Calculated properties

W3Ru in Immm, no. 71 by DFT (LDA) -> DOS within ~0.2 eV of E_F 0.842 states/eV per atom, average Fermi velocity 4.271 10⁵ m/s
double perovskite Ba2ScTaO6 in Fm-3m, no. 225 by rev-vdW-DF2 (remark: doubtful: it includes the strain energy of another functional's geometry) -> formation energy per atom -3.5 eV/atom
TiMo2Sb in Ama2, no. 40 by DFT (r2SCAN) -> DOS within ~0.2 eV of E_F 0.518 states/eV per atom
HfCrC in P3m1, no. 156 by WC -> DOS within ~0.2 eV of E_F 0.928 states/eV per atom, average Fermi velocity 2.106 10⁵ m/s, spin polarization P close to the Fermi level -26.79 %, maximum local spin moment 0.953 μ_B